Computed values

| Compound | Symmetry | Functional | Remark | Energy of mixing ΔE_mix (reference states: YSc2AlN4 and YSc2GaN4, both in space group Cm) [meV/atom] |
|---|---|---|---|---|
| triclinic ordered YSc2Al0.5Ga0.5N4 | P1, No. 1 | SCAN | doubtful: it includes the strain energy of another functional's geometry | 0.915 |